## alpha-PbF2(010) surface, film thickness 5.8 Å
PBE0@PBE results
E_vac − E_VBM: 7.59 eV